Crystal & Symmetry & Case & Method & Remark & Result \\
\hline
hexagonal CuLaOS (11$\bar{2}$0) surface & #187 & film thickness 8.0 Å & GGA-PBE & - & mean nearest-neighbor separation 2.196 angstrom; height difference between the highest and lowest nuclei in the film 6.814 angstrom; shortest interatomic distance 2.128 angstrom \\
CrSi2 & I4/mmm & (110) surface, 13.1 Å film & GGA-PBE & doubtful & mean nearest-neighbor separation 2.446 angstrom; height difference between the highest and lowest nuclei in the film 10.96 angstrom; shortest interatomic distance 2.401 angstrom \\
LuMg & - & (11$\bar{2}$0)-oriented film, ca. 10 Å thick, outermost lutetium exchanged for yttrium & GGA-PBEsol & - & mean nearest-neighbor separation 3.212 angstrom; thickness d from the bottommost to the topmost atom 8.484 angstrom; minimum distance d$_{min}$ from a substitution site to any atom in the rest of the slab 3.298 angstrom \\
Au$_3$Li & - & (111)-oriented film, ca. 9 Å thick, outermost gold exchanged for aluminum & GGA-PBEsol & - & mean nearest-neighbor separation 2.679 angstrom; thickness d from the bottommost to the topmost atom 7.200 angstrom; minimum distance d$_{min}$ from a substitution site to any atom in the rest of the slab 2.654 angstrom \\